Computed values

Au3Rh3Sc2 in No. 99 | r2SCAN meta-GGA | V/N: 16 Å3/atom
Cd3Tm5 in No. 193 | r2SCAN meta-GGA | V/N: 27 Å3/atom
(103)-oriented GaKSb4 surface in No. 62 | r2SCAN+rVV10 | surface energy γ: 0.6 J m-2
PtGeSe in No. 29 | r2SCAN+rVV10 with the gap of HSE06, with independent particles | largest principal refractive index at 1550 nm: 4.33